First-principles data

With MS2, we obtain for Pb3Ge5 (Pm) an energy of formation of 0.22 eV/atom.

Calculations on Fe3PtPd (P4mm) (on the lattice of Fe3PtNi) with PBEsol yield a density of states within about 0.2 eV of the Fermi level of 0.847 states/eV per atom, a spin polarisation near the Fermi level of -13.54 % and a largest spin moment on one atom of 2.810 μB.

With MACE-MPA-0 (machine-learned potential), we obtain for Ni2GaAs (Pmc21) (-2% biaxial strain in the (001) plane) an energy relative to the unstrained cell of 4.065 meV/atom and a mean in-plane stress, positive in tension of -2.395 GPa.

Calculations on VCuBr2F (P2/m, monoclinic) with AM05+U yield a net moment of 0.60 μB/atom.

Calculations on 3R-GaSe (-1% biaxial strain in the (0001) plane) with SevenNet-0+D3(BJ) (machine-learned potential) yield a lowest optical phonon at the zone centre (negative if imaginary) of 39.39 cm⁻¹.

Calculations on KPd2O3 (R-3m) (+1% biaxial strain in the (0001) plane) with PBEsol yield a calculated band gap of 0.27 eV.

Calculations on Nb3AlC2 (P63/mmc, hexagonal) with PBEsol yield a lattice constant a of 3.097 Å, a lattice constant c of 19.06 Å, a density of 6.916 g/cm³, a mean distance to the nearest neighbour of 2.288 Å, a shortest distance from C to its first shell of neighbours of 2.163 Å and a longest distance from C to its first shell of neighbours of 2.220 Å.

Calculations on W3MoS4Se4 (Cm, monoclinic) (-0.8% biaxial strain in the (100) plane) with GFN1-xTB (tight binding) yield a calculated smallest direct gap of 1.581 eV.